{"formula": "H-transfer step from adsorbed RuH2(PF3)3 to the Ru(0001) surface, RuH2(PF3)3* → RuH(PF3)3* + H*", "xc": "harmonic transition-state theory on RPBE//rev-vdW-DF2", "log10 of the forward rate constant in s⁻¹ at 200 °C": 11.0, "log10 of the forward rate constant in s⁻¹ at 300 °C": 11.4, "log10 of the forward rate constant in s⁻¹ at 400 °C": 11.7, "base-10 logarithm of the per-site reverse rate constant in s⁻¹ at 300 °C and unit coverages": 10.0}
{"formula": "reaction hfac* + O* → CF3C(O)CC(CF3)O* + OH* on Cu(111)", "case": "hfac: hexafluoroacetylacetonate", "xc": "harmonic transition-state theory on RPBE//rev-vdW-DF2", "base-10 logarithm of the per-site forward rate constant in s⁻¹ at 200 °C and unit coverages": 4.5, "base-10 logarithm of the per-site forward rate constant in s⁻¹ at 300 °C and unit coverages": 5.9, "base-10 logarithm of the per-site forward rate constant in s⁻¹ at 400 °C and unit coverages": 6.8, "base-10 logarithm of the per-site reverse rate constant in s⁻¹ at 300 °C and unit coverages": 6.5}
{"formula": "the reaction cyclo[CH2CH2CH2CH2CHCH]* → cyclo[CH2CH2CH2CHCHCH]* + H* on Si-terminated Mo5Si3(110)", "xc": "harmonic transition-state theory on r2SCAN+rVV10//rev-vdW-DF2", "remark": "the same calculation in rev-vdW-DF2 missed its lab check on barriers", "log10 of the forward rate constant in s⁻¹ at 200 °C": 5.2, "log10 of the forward rate constant in s⁻¹ at 300 °C": 6.5, "log10 of the forward rate constant in s⁻¹ at 400 °C": 7.4, "base-10 logarithm of the per-site reverse rate constant in s⁻¹ at 300 °C and unit coverages": 7.9, "log10 of the reactive sticking coefficient at 300 °C": 0.0}
{"formula": "Al(CH2CHCH2)(C2H5)2* → Al(C2H5)2* + CH2CHCH2* on Al/Co-terminated CoAl(110)", "xc": "harmonic transition-state theory on rev-vdW-DF2", "remark": "this method missed its lab check on barriers; a bond is so stretched that an adsorbate may be little more than its pieces; the saddle has no imaginary mode on a rigid slab", "log10 of the forward rate constant in s⁻¹ at 200 °C": 11.4, "log10 of the forward rate constant in s⁻¹ at 300 °C": 11.6, "log10 of the forward rate constant in s⁻¹ at 400 °C": 11.8}
{"formula": "reaction Ti(CH3)I3* + H* → TiI3* + CH4* on Al-terminated γ-TiAl(110)", "xc": "harmonic transition-state theory on optB88-vdW//rev-vdW-DF2", "remark": "the same calculation in rev-vdW-DF2 missed its lab check on barriers", "base-10 logarithm of the per-site forward rate constant in s⁻¹ at 200 °C and unit coverages": -3.1, "base-10 logarithm of the per-site forward rate constant in s⁻¹ at 300 °C and unit coverages": -0.2, "base-10 logarithm of the per-site forward rate constant in s⁻¹ at 400 °C and unit coverages": 1.8, "base-10 logarithm of the per-site reverse rate constant in s⁻¹ at 300 °C and unit coverages": -2.8}
{"formula": "*CHCHCH → *C2H2 + *CH on the Si-terminated (10-12) facet of TaSi2", "xc": "harmonic transition-state theory on optB88-vdW//rev-vdW-DF2", "remark": "the same calculation in rev-vdW-DF2 missed its lab check on barriers; the surface itself rearranges", "log10 of the forward rate constant in s⁻¹ at 200 °C": 4.5, "log10 of the forward rate constant in s⁻¹ at 300 °C": 6.0, "log10 of the forward rate constant in s⁻¹ at 400 °C": 7.1, "base-10 logarithm of the per-site reverse rate constant in s⁻¹ at 300 °C and unit coverages": 7.1}
{"formula": "the reaction C2H6* → 2 CH3* on Ir(111)", "xc": "harmonic transition-state theory on optB88-vdW//rev-vdW-DF2", "remark": "the same calculation in rev-vdW-DF2 missed its lab check on barriers; only an estimate, as no saddle converged", "log10 of the forward rate constant in s⁻¹ at 200 °C": -8.1, "log10 of the forward rate constant in s⁻¹ at 300 °C": -4.9, "log10 of the forward rate constant in s⁻¹ at 400 °C": -2.7, "base-10 logarithm of the per-site reverse rate constant in s⁻¹ at 300 °C and unit coverages": -5.0, "log10 of the reactive sticking coefficient at 300 °C": -16.4}
{"formula": "the reaction Ni(cyclo[CCHCHCHCH])(NO)* → Ni(NO)* + cyclo[CCHCHCHCH]* on Ni/Si-terminated NiSi(111)", "xc": "harmonic transition-state theory on optB88-vdW//rev-vdW-DF2", "remark": "the same calculation in rev-vdW-DF2 missed its lab check on barriers", "log10 of the forward rate constant in s⁻¹ at 200 °C": 1.8, "log10 of the forward rate constant in s⁻¹ at 300 °C": 4.0, "log10 of the forward rate constant in s⁻¹ at 400 °C": 5.6, "base-10 logarithm of the per-site reverse rate constant in s⁻¹ at 300 °C and unit coverages": 2.8}
{"formula": "reaction dmap* + O* → CH3N(CH2)CH2CH(CH3)O* + OH* on Ni(111)", "case": "dmap: 1-dimethylamino-2-propoxide", "xc": "harmonic transition-state theory on RPBE//rev-vdW-DF2", "base-10 logarithm of the per-site forward rate constant in s⁻¹ at 200 °C and unit coverages": -3.1, "base-10 logarithm of the per-site forward rate constant in s⁻¹ at 300 °C and unit coverages": -0.3, "base-10 logarithm of the per-site forward rate constant in s⁻¹ at 400 °C and unit coverages": 1.7, "base-10 logarithm of the per-site reverse rate constant in s⁻¹ at 300 °C and unit coverages": 3.1}
{"formula": "H-transfer step from adsorbed CH3CH(CH3)OH to the Rh(111) surface, CH3CH(CH3)OH* → CH3CH(CH3)O* + H*", "xc": "harmonic transition-state theory on rev-vdW-DF2", "remark": "this method missed its lab check on barriers", "log10 of the forward rate constant in s⁻¹ at 200 °C": 6.6, "log10 of the forward rate constant in s⁻¹ at 300 °C": 7.7, "log10 of the forward rate constant in s⁻¹ at 400 °C": 8.5, "base-10 logarithm of the per-site reverse rate constant in s⁻¹ at 300 °C and unit coverages": 4.7, "log10 of the reactive sticking coefficient at 300 °C": -2.0}
{"formula": "cleavage of fluorine from surface-bound AlFI2, with AlI2 and F both staying adsorbed, on Al3Ta(110) terminated by aluminum", "xc": "harmonic transition-state theory on optB88-vdW//rev-vdW-DF2", "remark": "the same calculation in rev-vdW-DF2 missed its lab check on barriers", "log10 of the forward rate constant in s⁻¹ at 200 °C": 6.1, "log10 of the forward rate constant in s⁻¹ at 300 °C": 7.3, "log10 of the forward rate constant in s⁻¹ at 400 °C": 8.2, "base-10 logarithm of the per-site reverse rate constant in s⁻¹ at 300 °C and unit coverages": 12.7, "log10 of the reactive sticking coefficient at 300 °C": 0.0}
{"formula": "the reaction Al(CH3)(Cp)* → Al(CH3)* + (Cp)* on Al/Sc-terminated Al3Sc(111)", "xc": "harmonic transition-state theory on optB88-vdW//rev-vdW-DF2", "remark": "the same calculation in rev-vdW-DF2 missed its lab check on barriers", "log10 of the forward rate constant in s⁻¹ at 200 °C": 11.0, "log10 of the forward rate constant in s⁻¹ at 300 °C": 11.4, "log10 of the forward rate constant in s⁻¹ at 400 °C": 11.6, "base-10 logarithm of the per-site reverse rate constant in s⁻¹ at 300 °C and unit coverages": 3.7}